We ran PBE+D3(BJ) on Pt2SnTe6 [P-3m1, no. 164] and found that its mean atomic volume is 26.0 A^3/atom.